Computed values

vacancy on an O site with F incorporated, near the interface of Al2O3 on InP(001) with In termination, 0.1 Å into the amorphous Al2O3 from interface 1, the upper cation-terminated (001) face of InP against Al2O3 by HSE06 hybrid DFT (remark: one site in one model) → total spin magnetic moment (q = +1) 0.00 μ_B, length of the shortest bond formed by the F atom, with Al, charge state +1 1.761 Å, partial charge of the fluorine atom from intrinsic atomic orbitals, charge state +1 -0.53 e
near-interfacial V_Si center in a SiO2-on-Si(111) stack, 1.5 Å into the Si from interface 2, at a site bonded to 4 Si by HSE06 hybrid DFT (remark: one site in one model; the defect moves or rebonds away from this site) → total spin magnetic moment (q = +1) 1 μ_B, d_min(Si–Si) across the vacancy, q = +1 3.15 Å, largest atomic Hirshfeld spin population, on Si, charge state +1 0.56 μ_B
Mo-site Re next to a Se-site O in an unsupported 2H-MoSe2 monolayer by HSE06 hybrid DFT (remark: such sites, shapes and spins missed their lab check) → net spin magnetic moment (q = +1) 0.0 μ_B, nearest-neighbor Re–O distance in charge state +1 2.03 Å, Bader net charge on rhenium in charge state +1 0.91 e, nearest-neighbor O–Re distance in charge state +1 2.03 Å, Bader net charge on oxygen in charge state +1 -1.08 e, net spin magnetic moment (q = 0) 1 μ_B
a Si dangling bond (backed by two C and one N) with Al in place of the Si near the interface of nitrided SiO2 on 4H-SiC(11-20), 0.7 Å into the 4H-SiC from interface 2 by HSE06 hybrid DFT (remark: one site in one model) → total spin magnetic moment (q = +1) 1 μ_B, length of the shortest bond formed by the Al atom, with N, charge state +1 1.741 Å, partial charge of the aluminum atom from intrinsic atomic orbitals, charge state +1 1.17 e, largest atomic Hirshfeld spin population, on C, charge state +1 0.59 μ_B
As-vacancy defect close to the HfO2-on-InAs(001) interface (InAs termination: In), 1.9 Å into the InAs from interface 1, the upper cation-terminated (001) face of InAs against HfO2, at a site bonded to 4 In by HSE06 hybrid DFT (remark: one site in one model) → total spin magnetic moment (q = -2) 1 μ_B, d_min(In–In) across the vacancy, q = -2 2.77 Å, largest atomic Hirshfeld spin population, on In, charge state -2 0.35 μ_B
a Si vacancy near the interface of HfO2/SiO2 on Si(110), 6.5 Å into the Si from interface 1, the upper (110) face of Si against SiO2, at a site bonded to 4 Si by HSE06 hybrid DFT (remark: one site in one model) → total spin magnetic moment (q = +2) 0.00 μ_B, d_min(Si–Si) across the vacancy, q = +2 2.78 Å
an O vacancy with added N near the interface of amorphous SiO2 on β-Ga2O3(-201), 1.0 Å into the β-Ga2O3 from interface 1 by HSE06 hybrid DFT (remark: one site in one model) → total spin magnetic moment (q = 0) 1 μ_B, length of the shortest bond formed by the N atom, with Si, charge state 0 1.771 Å, partial charge of the nitrogen atom from intrinsic atomic orbitals, charge state 0 -0.67 e, largest atomic Hirshfeld spin population, on N, charge state 0 0.73 μ_B
Al vacancy close to the Si3N4/Al0.25Ga0.75N interface for the two polar orientations of Al0.25Ga0.75N, 3.9 Å into the Al0.25Ga0.75N from interface 2, the N face, (000-1), of Al0.25Ga0.75N against Si3N4, at a site bonded to 4 N by HSE06 hybrid DFT (remark: one site in one model; the defect moves or rebonds away from this site) → total spin magnetic moment (q = -3) 0.00 μ_B, d_min(N–N) across the vacancy, q = -3 2.91 Å
substitutional Ta on the Hf site adjacent to a S vacancy in freestanding single-layer 1T-HfS2 by HSE06 hybrid DFT (remark: such sites, shapes and spins missed their lab check) → net spin magnetic moment (q = 0) 3 μ_B, nearest-neighbor Ta–S distance in charge state 0 2.36 Å, Bader net charge on tantalum in charge state 0 1.74 e, nearest-neighbor Ta–S distance in charge state -1 2.36 Å, Bader net charge on tantalum in charge state -1 1.64 e, net spin magnetic moment (q = -2) 3 μ_B
a Si vacancy near the interface of Si3N4 on Si(111), 1.7 Å into the Si from interface 1, at a site bonded to 4 Si by HSE06 hybrid DFT (remark: one site in one model; the defect moves or rebonds away from this site) → total spin magnetic moment (q = +2) 0.00 μ_B, d_min(Si–Si) across the vacancy, q = +2 3.09 Å
O-vacancy–2H complex near the interface of an Al2O3 overlayer on GaN(0001), 1.1 Å into the amorphous Al2O3 from interface 1, the Ga face, (0001), of GaN against Al2O3 by HSE06 hybrid DFT (remark: one site in one model) → total spin magnetic moment (q = 0) 0.00 μ_B
substitutional N on an O site near the amorphous SiO2/amorphous InGaZnO4 interface, 0.3 Å into the amorphous SiO2 from interface 1, at a site bonded to 1 In + 1 Si + 1 Zn by HSE06 hybrid DFT (remark: one site in one model) → total spin magnetic moment (q = +1) 0.00 μ_B, length of the shortest bond formed by the N atom, with O, charge state +1 1.473 Å, partial charge of the nitrogen atom from intrinsic atomic orbitals, charge state +1 -0.75 e
Ge dangling bond (Ge_3≡Ge•) with added F near the SiO2/Ge(001) interface, 1.0 Å into the Ge from interface 2 by HSE06 hybrid DFT (remark: one site in one model) → total spin magnetic moment (q = 0) 0.00 μ_B, length of the shortest bond formed by the F atom, with Ge, charge state 0 1.732 Å, partial charge of the fluorine atom from intrinsic atomic orbitals, charge state 0 -0.50 e
Si on Hf's site near the interface of monoclinic HfO2(001) on amorphous SiO2, 5.8 Å into the monoclinic HfO2 from interface 1, at a site bonded to 7 O by HSE06 hybrid DFT (remark: one site in one model) → total spin magnetic moment (q = -1) 1 μ_B, length of the shortest bond formed by the Si atom, with O, charge state -1 1.667 Å, partial charge of the silicon atom from intrinsic atomic orbitals, charge state -1 1.29 e, largest atomic Hirshfeld spin population, on Si, charge state -1 0.56 μ_B
substitutional C on an O site with added H near the amorphous Al2O3/amorphous In3GaZn2O8 interface, 0.3 Å into the amorphous Al2O3 from interface 1 by HSE06 hybrid DFT (remark: one site in one model) → total spin magnetic moment (q = -1) 0.00 μ_B
O vacancy close to the o-HfO2(100)/a-Al2O3 heterointerface, 1.0 Å into the amorphous Al2O3 from interface 2, at a site bonded to 2 Al + 1 Hf by HSE06 hybrid DFT (remark: one site in one model) → total spin magnetic moment (q = 0) 0.00 μ_B, d_min(Al–Al) across the vacancy, q = 0 2.91 Å
an extra W atom in hydrogenated amorphous silicon, with 10% H, charge +2, mean over cells' lowest sites by r2SCAN meta-GGA (remark: a learned potential made the glass; charge or spin leaves the guest in some cells; an electronic state is unsure) → total magnetisation 0.0 μ_B
As-for-Si substitution at an undercoordinated Si site (three Si–N back bonds, one dangling bond) near the interface in SiO2-capped Si3N4, 6.8 Å into the amorphous Si3N4 from interface 1 by HSE06 hybrid DFT (remark: one site in one model) → total spin magnetic moment (q = -2) 0.00 μ_B, length of the shortest bond formed by the As atom, with N, charge state -2 1.905 Å, partial charge of the arsenic atom from intrinsic atomic orbitals, charge state -2 0.34 e
one Cl guest atom on free-standing monolayer 1H-WS2 with a top-and-bottom pair of V_S (closest possible), at the transition state for passing through by RPBE-D3(0) on r2SCAN+rVV10 geometries (remark: bonds of the sheet break open) → total magnetization 1 μ_B, m_opp,max within the PAW sphere 0.24 μ_B, m_max in the PAW sphere 0.47 μ_B
nitrogen interstitial near the heterointerface of an amorphous HfO2 film on amorphous In3GaZn2O8, 0.6 Å into the amorphous In3GaZn2O8 from interface 2, bonded to 2 O at charge +3, bonded to 2 Hf + 1 In + 1 O at charge -1 by HSE06 hybrid DFT (remark: one site in one model) → total spin magnetic moment (q = +1) 0.00 μ_B, length of the shortest bond formed by the N atom, with O, charge state +1 1.403 Å, partial charge of the nitrogen atom from intrinsic atomic orbitals, charge state +1 -0.27 e
one Cl atom on free-standing graphene with a divacancy whose 4 rim atoms are replaced by N and O in turn, at the transition state for passing through by rev-vdW-DF2 on r2SCAN+rVV10 geometries (remark: bonds of the sheet break open) → total magnetization 0.00 μ_B
P vacancy point defect near the junction of InP(001) and In0.5Ga0.5As lattice-coherent with it in the plane, 8.2 Å into the InP from interface 1, at a site bonded to 4 In by HSE06 hybrid DFT (remark: one site in one model) → total spin magnetic moment (q = -1) 0.00 μ_B, d_min(In–In) across the vacancy, q = -1 3.08 Å
interstitial O near the interface of SiO2 on GaN(1-100), 5.4 Å into the GaN from interface 1, bonded to 4 Ga at charge +2, bonded to 1 Ga + 1 N at charge 0 by HSE06 hybrid DFT (remark: one site in one model) → total spin magnetic moment (q = 0) 0.00 μ_B, length of the shortest bond formed by the O atom, with N, charge state 0 1.448 Å, partial charge of the oxygen atom from intrinsic atomic orbitals, charge state 0 -0.53 e
one O2 molecule on free-standing graphene with a divacancy, in its physisorption well by RPBE-D3(0) on r2SCAN+rVV10 geometries (remark: the molecule can also react with the sheet) → total magnetization 2 μ_B
Ga_Si near the SiO2/Al0.25Ga0.75N heterointerface on the polar faces, 1.2 Å into the amorphous SiO2 from interface 2, the N face, (000-1), of Al0.25Ga0.75N against SiO2, at a site bonded to 1 N + 3 O by HSE06 hybrid DFT (remark: one site in one model) → total spin magnetic moment (q = -1) 0.00 μ_B, length of the shortest bond formed by the Ga atom, with O, charge state -1 1.753 Å, partial charge of the gallium atom from intrinsic atomic orbitals, charge state -1 1.11 e
H interstitial defect near the Al2SiO5–GaN(0001) interface, 1.8 Å into the GaN from interface 1, the Ga face, (0001), of GaN against Al2SiO5, bonded to 1 N at charge +1, bonded to 1 Ga at charge -1 by HSE06 hybrid DFT (remark: one site in one model; its depth differs with its charge) → total spin magnetic moment (q = -1) 0.00 μ_B, length of the shortest bond formed by the H atom, with Ga, charge state -1 1.775 Å, partial charge of the hydrogen atom from intrinsic atomic orbitals, charge state -1 -0.24 e
oxygen interstitial near the heterointerface of an amorphous ZrO2 film on amorphous Al2O3, 4.9 Å into the amorphous Al2O3 from interface 1, bonded to 2 Al + 1 O at charge +2, bonded to 4 Al at charge -2 by HSE06 hybrid DFT (remark: one site in one model) → total spin magnetic moment (q = -2) 0.00 μ_B, length of the shortest bond formed by the O atom, with Al, charge state -2 1.757 Å, partial charge of the oxygen atom from intrinsic atomic orbitals, charge state -2 -0.90 e
C on O's site with added H near the interface of amorphous HfO2 on amorphous InGa3Zn2O8, 0.1 Å into the amorphous HfO2 from interface 1 by HSE06 hybrid DFT (remark: one site in one model) → total spin magnetic moment (q = 0) 1 μ_B, largest atomic Hirshfeld spin population, on C, charge state 0 0.63 μ_B
an O vacancy near the interface of amorphous HfO2 on monolayer MoS2, 5.0 Å into the amorphous HfO2 from interface 2, at a site bonded to 3 Hf by HSE06+D3(BJ) (remark: one site in one model) → total spin magnetic moment (q = +1) 1 μ_B, d_min(Hf–Hf) across the vacancy, q = +1 3.56 Å, largest atomic Hirshfeld spin population, on Hf, charge state +1 0.28 μ_B
Zn on Al's site near the interface of amorphous Al2O3 on amorphous InGaZnO4, 0.4 Å into the amorphous Al2O3 from interface 2, at a site bonded to 4 O by HSE06 hybrid DFT (remark: one site in one model) → total spin magnetic moment (q = 0) 1 μ_B, length of the shortest bond formed by the Zn atom, with O, charge state 0 1.860 Å, partial charge of the zinc atom from intrinsic atomic orbitals, charge state 0 1.54 e, largest atomic Hirshfeld spin population, on O, charge state 0 0.50 μ_B
N on O's site near the interface of amorphous HfO2 on amorphous InGaZn4O7, 6.5 Å into the amorphous InGaZn4O7 from interface 2, at a site bonded to 1 Ga + 1 In + 2 Zn by HSE06 hybrid DFT (remark: one site in one model) → total spin magnetic moment (q = +5) 0.00 μ_B, length of the shortest bond formed by the N atom, with O, charge state +5 1.202 Å, partial charge of the nitrogen atom from intrinsic atomic orbitals, charge state +5 0.36 e
an adatom of Ni on free-standing monolayer SnSe (puckered) by HSE06 hybrid DFT (remark: the same atoms are lower as another defect; such sites, shapes and spins missed their lab check) → net spin magnetic moment (q = -1) 1 μ_B, nearest-neighbor Ni–Se distance in charge state -1 2.29 Å, Bader net charge on nickel in charge state -1 -0.05 e, net spin magnetic moment (q = -2) 0.0 μ_B, nearest-neighbor Ni–Se distance in charge state -2 2.26 Å, elevation of the nickel atom above the sheet's outer plane of atoms with charge -2 0.04 Å